First-principles data

Task: estimate the DD-RSH-CAM result for tungsten in an interstitial position (W<sub>i</sub>) in ordered In<sub>0.75</sub>Al<sub>0.25</sub>As [P-43m, no. 215] (alloy with ordered site occupancies).
Answer: distance from the W atom to its nearest neighbour, Al (charge +3) 2.76 Å, distance from the W atom to its nearest neighbour, As (charge +2) 2.52 Å, distance from the W atom to its nearest neighbour, As (charge +1) 2.51 Å and distance from the W atom to its nearest neighbour, Al (charge 0) 2.58 Å